First-principles data

| formula | space group | case | theory | remark | defect formation enthalpy ΔH<sub>f</sub> [eV] |
|---|---|---|---|---|---|
| HfWCN | P3m1 | neutral missing N atom, 36-atom cell, from the pure elements | RPBE | doubtful: it includes the strain energy of another functional's geometry | 3.50 |
| KIr<sub>4</sub>O<sub>8</sub> (potassium iridium oxide) | I4/m | neutral missing O atom (site 2 of 2), 26-atom cell, from the pure elements | DFT-PBE | - | 2.62 |
| Nb<sub>6</sub>BC<sub>3</sub> | C2 | neutral missing C atom (next to 1 B), 30-atom cell, from the pure elements | MACE-MPA-0 (machine-learned potential) | - | 1.02 |
| β-MoSi<sub>2</sub> | P6<sub>2</sub>22 | neutral missing Mo atom, 27-atom cell, Mo-rich | PET-OMAD-S+D3(BJ) (machine-learned potential) | - | 3.71 |
| K2TaNbO6 | Fm-3m | neutral K vacancy, 40-atom cell, from the pure elements | rSCAN | doubtful: it includes the strain energy of another functional's geometry | 4.82 |
| Ga<sub>3</sub>AlAs<sub>4</sub> (gallium aluminum arsenide) | Pm | neutral missing Al atom (site 2 of 2), 32-atom cell, from the pure elements | DFT-PBEsol | doubtful | 3.40 |
| ZrTaC2 | R-3m | neutral Zr vacancy, 28-atom cell, from the pure elements | DFT-PBE | doubtful: it includes the strain energy of another functional's geometry | 5.87 |
| Ti<sub>2</sub>Zr<sub>3</sub>Al intermetallic | R32 | neutral missing Ti atom, 24-atom cell, from the pure elements | DFT-PBEsol | - | 1.75 |